Calculated properties

## LaAsP (P21/c)
r²SCAN results
quadrupole coupling size (As): 198 MHz
highest NQR line (As): 103 MHz
field gradient Vzz (P): 10.4 ×10²¹ V/m²
field gradient's asymmetry (P): 0.14